With r2SCAN, we obtain for Ti3Co2IrAl6 (space group Cmmm, orthorhombic) a mean distance from Ir to its 8 nearest neighbours of 2.520 Å.